Within r2SCAN, ScZrZn2 in P4/mmm is found to have a mean interband ε2 from 800 to 2500 nm of 21.